Computed values

When Al on Si's site next to P on Si's site in 4H-SiC [P63mc] (4H polytype, charge 0, C1 symmetry) is calculated with r2SCAN, the average distance between the defect P atom and 4 neighboring C atoms is 1.816 Å and the total spin magnetic moment is 0 μ_B.